Calculated properties

HSE06 predicts that Au4Pt (101) (space group I4/m) (10.3 Å thin film) has a density of states within about 0.2 eV of the Fermi level of 0.238 states/eV per atom.

PBEsol predicts that SnCuAg2Se4 (100) (space group I-42m) (5.7 Å thin film) has a density of states within about 0.2 eV of the Fermi level of 0.571 states/eV per atom.